First-principles data

MACE-MPA-0+D3(BJ) (machine-learned potential) run on wurtzite-derived magnesium germanium nitride finished: volume = 12 Å³/atom
r2SCAN run on rhombohedral caesium calcium hydride in R3̄m, no. 166, Oᵢ⁰ center, -1% biaxial strain in the (111) plane of the ordered structure, 45-atom supercell, referenced to the pure elements finished: formation energy = -3.8 eV